Simulation summary

Compound, Space group, System, Functional, Result
LaNiSiN, P4/nmm, -, r2SCAN, heat of formation -1.20 eV atom⁻¹
triclinic O3SbTa, "P-1, #2", -, r2SCAN+D4, magnetic moment per atom 0.00 μ_B/atom
orthorhombic N2SnSr, "Pbca, #61", -, r2SCAN, D_calc 5.68 g/cm^3; energy relative to competing phases 17 meV atom⁻¹; cohesive energy (E_coh) 4.13 eV atom⁻¹
rhombohedral AlEuO4Zn, "R3m, #160", -, the free ion's multiplets, free-ion μ_eff of the f ion at 300 K 3.1 μB
monoclinic CoNa2O8P2Sr, "P2_1/c, #14", element: Na, r2SCAN, binding energy averaged over all Na atoms in the crystal 3.73 eV atom⁻¹; average open-circuit voltage (OCV) for full sodium removal 3.73 V; (V_filled − V_empty)/V_empty for Na insertion 11.2 %; ΔE vs. competing phases (all Na extracted) 37 meV atom⁻¹; gravimetric energy density as a cathode for Na-ion batteries 522 Wh/kg
Na2CrCl4, P21/c, -, r2SCAN, D_calc 2.53 g/cm^3; energy relative to competing phases 5 meV atom⁻¹; cohesive energy (E_coh) 3.34 eV atom⁻¹
rhombohedral AlF6Y, "R-3, #148", -, r2SCAN, magnetic moment per atom 0.00 μ_B/atom
triclinic B2EuF6O, "P1, #1", -, "r2SCAN+U, with Eu²⁺ and U = 5 eV", lowest empty 4f level in r2SCAN+U 13.5 eV; uppermost filled 4f level position calculated with r2SCAN + Hubbard U 2.5 eV
orthorhombic LiScSe2, "Imma, #74", -, r2SCAN+D4, magnetic moment per atom 0.00 μ_B/atom
triclinic C6H16P2O4, "P-1, #2", -, r2SCAN+rVV10, magnetic moment per atom 0.00 μ_B/atom
monoclinic Ba2O6SbTl, "C2/m, #12", -, r2SCAN, volume 14.9 Å³/atom
TlCuZrS3, Cmcm, -, r2SCAN, magnetic moment per atom 0.00 μ_B/atom
trigonal DyMg8, "P-3m1, #164", -, PBE, volume 24.0 Å³/atom
monoclinic LiO2V, "Cm, #8", -, PBE, volume 8.6 Å³/atom
hexagonal Au2BiIn, "P-6m2, #187", -, r2SCAN, modulus of rigidity (G) 19 GPa; elastic modulus (E) 54 GPa
triclinic NbO5V, "P-1, #2", -, r2SCAN, heat of formation -2.65 eV atom⁻¹